DFT results

Calculations on TiSi3O8 [R-3m] (ordering with R3m symmetry, 12% of pairs unlike) with PBE yield a relative energy taking the R3m atomic ordering with 50% unlike-species pairs as zero of 17.42 meV atom⁻¹.
With PBE, we obtain for NbYO4 [Cmmm] a calculated direct gap E_g,dir of 2.403 eV. When NbYO4 (C2/c) is measured, the optical gap is 4.4 eV (luminescence excitation spectrum).